ordered Ga0.5Al0.5P0.75As0.25 [P3m1, #156], neutral v_Al (next to 4 P), 32-atom cell by DFT-LDA (remark: doubtful: the moment doesn't fit the electron count, so bands are partly filled on this k-mesh) -> net spin moment of the cell 1.104 μB, largest spin moment on one atom 0.421 μB
ordered Hg0.5Mg0.5Se [I-42d, #122] by r²SCAN -> elastic constant C44 22.49 GPa, Poisson's ratio (Hill average) 0.360, longitudinal speed of sound in a polycrystal 3.503 km/s, transverse speed of sound in a polycrystal 1.640 km/s, elastic Debye temperature 181.1 K
NbMoSe2Te2 [P-6m2, #187], Cl_Te, 1 in 8 by rev-vdW-DF2 (remark: doubtful: the cell may not be fully relaxed) -> density of states within about 0.4 eV of the Fermi level 0.394 states/eV per atom
YAlCO [P6_3mc, #186] by B1WC -> calculated widest gap near the Fermi level 2.267 eV, calculated gap between filled and empty levels 2.267 eV
In5GaP5Sb [Pmm2, #25], neutral v_P (site 4 of 5), 24-atom cell by DD-RSH-CAM -> calculated gap between filled and empty levels 0.000 eV
Y2Au2Bi [P4/mbm], (100) surface, 11.8 Å film by r2SCAN+rVV10 (remark: doubtful) -> density of states within about 0.2 eV of the Fermi level 0.629 states/eV per atom
CaCrO3 [Pnma] by r2SCAN+rVV10 (remark: not the ground state) -> net magnetic moment 0.40 μB/atom
Ti5Ru6Sb [Immm, #71], neutral v_Ti (site 3 of 3), 24-atom cell by r²SCAN -> mean outward shift of the defect site's first shell of neighbours 0.028 Å, largest shift of a host atom 0.075 Å
ordered NbAs0.5P0.5 [C2, #5], neutral v_As (site 2 of 2), 36-atom cell, from the pure elements by GGA-PBEsol (remark: doubtful) -> formation energy 3.80 eV
ordered Hf0.6Ti0.4Se2, Ta_Hf (site 2 of 2) in a sheet, 1 in 6 by TM -> calculated gap between filled and empty levels 0.000 eV
TaCrMo4C4 [P2/m] by r²SCAN -> bulk modulus 278 GPa
Ni3GeSe4 [I-42m], (100) surface, 10.7 Å film by vdW-DF-cx -> work function 4.81 eV
MgAl2O4 [Cmcm, #63], Ni_Al, 1 in 20 by TM (remark: doubtful: it includes the strain energy of another functional's geometry) -> substitution energy 5.68 eV
Al2Ga4N2P3As [P1, #1] by r²SCAN (remark: doubtful: the gap is so narrow that the bands may be inverted) -> mean electron effective mass 0.11 m_e
Cs2As3 [Fmmm, #69] by MS1 -> calculated widest gap near the Fermi level 0.743 eV, calculated gap between filled and empty levels 0.743 eV
VCr4Al, (101) film, about 8 Å thick by r²SCAN (remark: doubtful) -> net magnetic moment 0.53 μB/atom